Computed values

| crystal | method | remark | result |
|---|---|---|---|
| a-In₀.₄₆Sn₀.₄₂Si₀.₁₂Ox | r2SCAN+rVV10 | a learned potential made the glass | density 6.231 g/cm3; E 108 GPa; average cation coordination number 5.53; mean bond distance 2.068 Å; formation energy -1.91 eV per atom |
| a-In0.64Ga0.23Hf0.13O1.565 | r2SCAN | a learned potential made the glass | static dielectric constant 15.7 |
| a-Hf0.6Si0.32Ti0.08O2 | r2SCAN with HSE06's shift | a learned potential made the glass | calculated Eg (Tauc) 4.45 eV; real part of the refractive index at 633 nm 1.919 |
| a-Sn0.65In0.21Hf0.14O1.895 | r2SCAN with HSE06's shift | a learned potential made the glass | real part of the refractive index at 633 nm 2.086 |
| a-Si0.5La0.37Al0.13O1.75 | r2SCAN | a learned potential made the glass | formation energy -3.267 eV per atom |
| Co0.78Si0.12P0.1 metallic glass | r2SCAN | a learned potential made the glass | density 7.975 g/cm3; mean number of nearest neighbours 12.2; mean bond distance 2.490 Å; formation energy -0.108 eV per atom |
| a-Sn0.12Ge0.34Se0.54 | r2SCAN | a learned potential made the glass | static dielectric constant 22.9 |
| a-SiAlOxNy (Si:Al = 86:14, O:N = 19:81) | r2SCAN+rVV10 | a learned potential made the glass | density 2.994 g/cm3; E 215 GPa; average cation coordination number 4.05; mean bond distance 1.744 Å; formation energy -1.42 eV per atom |
| a-Hf0.52Nb0.23Al0.14La0.11O1.99 | r2SCAN | a learned potential made the glass | static dielectric constant 19.3 |
| a-Ge0.4As0.22Se0.38 | r2SCAN+rVV10 | a learned potential made the glass | density 4.811 g/cm3; E 33.6 GPa; mean number of nearest neighbours 3.03; mean bond distance 2.464 Å; formation energy -0.0620 eV per atom |
| a-Ca0.5Al0.28Si0.22O1.36 | r2SCAN | a learned potential made the glass | static dielectric constant 9.61 |
| a-AlYOxNy (Al:Y = 81:19, O:N = 79:21) | r2SCAN with HSE06's shift | a learned potential made the glass | calculated Eg (Tauc) 4.74 eV; real part of the refractive index at 633 nm 1.844 |
| a-Hf0.87Al0.13O1.935 | r2SCAN with HSE06's shift | a learned potential made the glass | calculated Eg (Tauc) 5.55 eV; real part of the refractive index at 633 nm 2.044 |
| a-Ge0.21Te0.62Se0.17 | r2SCAN+rVV10 | a learned potential made the glass | density 5.160 g/cm3; E 17.9 GPa; mean number of nearest neighbours 2.50; mean bond distance 2.626 Å; formation energy 0.0111 eV per atom |
| a-Ge0.31Te0.38S0.31 | r2SCAN | a learned potential made the glass | static dielectric constant 13.8 |
| amorphous Si77Mg23 oxide | r2SCAN+rVV10 | a learned potential made the glass | density 2.324 g/cm3; E 66.7 GPa; average cation coordination number 4.09; mean bond distance 1.717 Å; formation energy -2.95 eV per atom |